formula & space group & functional & remark & net spin moment [μB per atom] \\
\hline
half-Heusler SnPtMg & - & PBE & - & 0.00 \\
Pb$_2$NbTi$_3$C$_2$ & P3m1, no. 156 & r2SCAN & - & 0.00 \\
Ca$_5$Sb$_2$O$_2$ & P4/mmm, no. 123 & r2SCAN+rVV10 & - & 0.00 \\
chalcopyrite-type SnZnSb$_2$ & - & r2SCAN+rVV10 & - & 0.00 \\
Suzuki phase CdNa$_6$Cl$_8$ & - & r2SCAN & - & 0.00 \\
LiRuAl2 & Fm-3m & r2SCAN & - & 0.00 \\
NbSr$_2$SbO$_6$ & R$\bar{3}$, no. 148 & r2SCAN & - & 0.00 \\
IrDySi$_2$ & Cmcm, no. 63 & r2SCAN & 4f moments left out & 0.00 \\